single Cu adatom on Si(100)-(2×1), with one OH and one H on each dimer, and every OH on the same side of the row, unreacted adsorbed state
functional: rev-vdW-DF2
remark: the same calculation in r2SCAN+rVV10 missed its lab check; an atom lies within the surface
energy gain on adsorption of an isolated atom, E(slab) + E(free atom) − E(adatom/slab): 1.83 eV

a single Ag adatom on TiN(111), with a full layer of F in the places of the next N, unreacted with the surface
functional: DFT (PBEsol)
remark: the same calculation in r2SCAN+rVV10 missed its lab check; an idealized termination
energy gain on adsorption of an isolated atom, E(slab) + E(free atom) − E(adatom/slab): 0.04 eV

single Sb adatom on a free monolayer of MoS2, with one top S in 16 missing, unreacted adsorbed state
functional: DFT (PBEsol)
remark: the same calculation in r2SCAN+rVV10 missed its lab check
energy gain on adsorption of an isolated atom, E(slab) + E(free atom) − E(adatom/slab): 3.67 eV

a single Ru adatom on bare cubic TaN(100), distorted, unreacted with the surface
functional: r2SCAN+rVV10
remark: this method missed its lab check; rests on an intact structure that is metastable against reacting with the surface; the slab's magnetism may be an artefact; a soft, vacancy-free slab, unlike the real crystal
energy gain on adsorption of an isolated atom, E(slab) + E(free atom) − E(adatom/slab): 4.48 eV

single Ir adatom on α-cristobalite SiO2(101) with 4.9 F per nm², unreacted adsorbed state
functional: DFT (PBEsol)
remark: the same calculation in r2SCAN+rVV10 missed its lab check; an atom lies within the surface; rests on an intact structure that is metastable against reacting with the surface
energy gain on adsorption of an isolated atom, E(slab) + E(free atom) − E(adatom/slab): 1.50 eV

a single Co adatom on monolayer h-BN, unreacted with the surface
functional: rev-vdW-DF2
remark: the same calculation in r2SCAN+rVV10 missed its lab check
energy gain on adsorption of an isolated atom, E(slab) + E(free atom) − E(adatom/slab): 0.56 eV